Simulation summary

At the r2SCAN shifted to the HSE06 gap level, Ac3Mg2TaO9 (P-3m1, trigonal) shows a photon energy at which the direct absorption coefficient reaches 1 μm⁻¹ of 5.20 eV, a calculated absorption onset relative to the band gap of 0.33 eV, a photon energy at which the direct absorption coefficient reaches 10 μm⁻¹ of 5.87 eV, an absorption coefficient at 589 nm from direct transitions of 0.00 per μm and an ideal solar conversion efficiency of a 0.5 micron thick PV cell without phonon-assisted absorption of 0.0 %.
At the r2SCAN shifted to the HSE06 gap level, Sn(AsO4)F (Pnma, orthorhombic) shows a photon energy at which the direct absorption coefficient reaches 1 μm⁻¹ of 4.97 eV, a calculated absorption onset relative to the band gap of 0.81 eV, a photon energy at which the direct absorption coefficient reaches 10 μm⁻¹ of 5.69 eV, an absorption coefficient at 589 nm from direct transitions of 0.00 per μm and an ideal solar conversion efficiency of a 0.5 micron thick PV cell without phonon-assisted absorption of 0.0 %.
At the r2SCAN shifted to the HSE06 gap level, phosgenite-type Pb2(CO3)Br2 shows a photon energy at which the direct absorption coefficient reaches 1 μm⁻¹ of 4.14 eV, a calculated absorption onset relative to the band gap of 0.40 eV, a photon energy at which the direct absorption coefficient reaches 10 μm⁻¹ of 4.48 eV, an absorption coefficient at 589 nm from direct transitions of 0.00 per μm and an ideal solar conversion efficiency of a 0.5 micron thick PV cell without phonon-assisted absorption of 0.0 %.
According to r2SCAN shifted to the HSE06 gap, LaYV2O8 (I-4m2, tetragonal) has a photon energy at which the direct absorption coefficient reaches 1 μm⁻¹ of 4.80 eV, a calculated absorption onset relative to the band gap of 0.27 eV, a photon energy at which the direct absorption coefficient reaches 10 μm⁻¹ of 5.19 eV, an absorption coefficient at 589 nm from direct transitions of 0.00 per μm and an ideal solar conversion efficiency of a 0.5 micron thick PV cell without phonon-assisted absorption of 0.0 %.